* Y3Cu3Sb4 (I-43d): self-consistent phonons (a learned potential corrected by r²SCAN, on DFT's structure as the potential relaxed it when warm) anharmonicity measure σ at 600 K from SCPH with an r2SCAN-corrected potential 0.28